## Ru-Fe compound RuFe (space group No. 8)
PBEsol results
remark: doubtful
minimum first-shell distance around Fe: 2.481 angstrom
distance from Fe to its farthest first-shell neighbor: 2.634 angstrom

## Fe-Co compound FeCo2 (space group No. 12)
PBEsol results
minimum first-shell distance around Fe: 2.429 angstrom
distance from Fe to its farthest first-shell neighbor: 2.549 angstrom

## NiFe (space group P4/nmm), -2% biaxial strain in the (110) plane
PBE results
remark: doubtful
minimum first-shell distance around Fe: 2.463 angstrom

## Fe-Ni compound Fe5Ni2 (space group No. 12)
PBE results
minimum first-shell distance around Fe: 2.429 angstrom
distance from Fe to its farthest first-shell neighbor: 3.026 angstrom

## Fe5Co3 (space group C2/m)
PBEsol results
minimum first-shell distance around Fe: 2.412 angstrom
distance from Fe to its farthest first-shell neighbor: 2.428 angstrom